Compound & Case & Functional & Remark & Result \\
\hline
c-boron nitride & H at an interstitial site (H$_\text{i}$), global-minimum configuration found for each charge state & r2SCAN meta-GGA & not checked against measurements & (+1/0) charge transition level above the VBM 3.25 eV; pressure coefficient of the (+1/0) transition level relative to the valence band maximum 6 meV/GPa; pressure coefficient of E$_C$ − ε(+1/0) -3 meV/GPa \\
low quartz (silica) & H at an interstitial site (H$_\text{i}$), charge +1, C1 symmetry, local vibrational mode: the highest of 2, mainly a stretch of O-H & r2SCAN meta-GGA & may depend on the cell's size and k-points; rough, as the stretch pulls hard on its neighbours & harmonic frequency 3186 cm⁻¹; harmonic LVM frequency ω after D-for-H substitution at the defect 2325 cm⁻¹; harmonic vibrational frequency with ¹⁸O substituted for ¹⁶O at an O site 1.00 Å from the defect H atom 3175 cm⁻¹ \\
gaseous SbEt2⁺ & cation of: diethylantimony & ωB97M-V//ωB97X-D3(BJ) & - & ground state multiplicity M 1 \\
the gas-phase reaction BHBr2 → BBr2 + H & - & RPBE//PBE0-D3(BJ) & not checked against measurements & reaction enthalpy Δ$_r$H at T = 298 K 400.5 kJ/mol \\